DFT results

a single Au adatom at a close-packed step of Pt(100) | transition-state theory on PBEsol with r2SCAN+rVV10's prefactor (remark: the same calculation in r2SCAN+rVV10 missed its lab check on barriers) | hopping rate per path along the step edge, at its foot, at 25 °C: 47000 s⁻¹ | hopping rate per path along the step edge, at its foot, at 100 °C: 1.7e+06 s⁻¹ | hopping rate per path along the step edge, at its foot, at 250 °C: 1e+08 s⁻¹ | hopping rate per path along the step edge, at its foot, at 400 °C: 9.7e+08 s⁻¹
a single Mn adatom at a B step (with a triangular microfacet) of Mg(0001) | transition-state theory on PBEsol with r2SCAN+rVV10's prefactor (remark: the same calculation in r2SCAN+rVV10 missed its lab check on barriers) | hopping rate per path along the step edge, at its foot, at 25 °C: 1.3e+09 s⁻¹ | hopping rate per path along the step edge, at its foot, at 100 °C: 5.5e+09 s⁻¹ | hopping rate per path along the step edge, at its foot, at 250 °C: 3e+10 s⁻¹ | hopping rate per path along the step edge, at its foot, at 400 °C: 7.5e+10 s⁻¹
Bi adatom at a close-packed Rh(100) step | transition-state theory on RPBE with PBEsol's prefactor (remark: the same calculation in r2SCAN+rVV10 missed its lab check on barriers) | hopping rate per path along the step edge, at its foot, at 25 °C: 58000 s⁻¹ | hopping rate per path along the step edge, at its foot, at 100 °C: 1.9e+06 s⁻¹ | hopping rate per path along the step edge, at its foot, at 250 °C: 1.1e+08 s⁻¹ | hopping rate per path along the step edge, at its foot, at 400 °C: 9.6e+08 s⁻¹
isolated In adatom at the B-type step (triangular microfacet) on Hf(0001) | transition-state theory on r2SCAN+rVV10 with PBEsol's prefactor (remark: this method missed its lab check on barriers; the slab's magnetism may be an artefact) | hopping rate per path along the step edge, at its foot, at 25 °C: 260000 s⁻¹ | hopping rate per path along the step edge, at its foot, at 100 °C: 6e+06 s⁻¹ | hopping rate per path along the step edge, at its foot, at 250 °C: 2.1e+08 s⁻¹ | hopping rate per path along the step edge, at its foot, at 400 °C: 1.5e+09 s⁻¹
a single Sn adatom at a B step (with a triangular microfacet) of Ir(111) | transition-state theory on r2SCAN+rVV10 (remark: this method missed its lab check on barriers; the program warned about an electronic state) | hopping rate per path along the step edge, at its foot, at 25 °C: 23000 s⁻¹ | hopping rate per path along the step edge, at its foot, at 100 °C: 870000 s⁻¹ | hopping rate per path along the step edge, at its foot, at 250 °C: 5.4e+07 s⁻¹ | hopping rate per path along the step edge, at its foot, at 400 °C: 5.3e+08 s⁻¹